alpha-Sn2P2O7 (space group P21/c) (-1.5% biaxial strain in the (001) plane, other dimensions held) was studied in HSE06@PBE, where its computed smallest direct gap equals 4.197 eV.